{"compound": "HfGaSb", "space_group": "#43", "method": "r²SCAN+rVV10", "magnetization M [μ_B/atom]": 0.00}